First-principles data

HfZrCTe [P63mc] was studied in r2SCAN meta-GGA, where its size of the Zr NMR quadrupolar coupling C_Q equals 12.8 MHz, its maximum zirconium nuclear quadrupole resonance (NQR) frequency equals 3.84 MHz, its zz component of the C electric-field-gradient tensor in its principal axis system equals 0.13 ×10²¹ V/m², its EFG asymmetry parameter η at the C site equals 0.00, its zz component of the Te electric-field-gradient tensor in its principal axis system equals 11.8 ×10²¹ V/m² and its EFG asymmetry parameter η at the Te site equals 0.00.